| formula | case | functional | softest optical mode frequency at q = 0 (negative if unstable) [1/cm] |
|---|---|---|---|
| Mo₂SeS₃ | ultrathin sheet, -1.6% biaxial strain in its plane | Stillinger-Weber (force field) | 136.3 |